Computed values

Compound & System & Method & Remark & Bader charge on the reacting Mn atom in the transition state [e] \\
\hline
clean (111) facet of Cu & reaction Mn(EtCp)2 → Mn(EtCp)* + EtCp* (Mn(EtCp)2 = bis(ethylcyclopentadienyl)manganese), 0.88 nm² surface unit cell & r²SCAN+rVV10 & crowded by its periodic images & 1.09 \\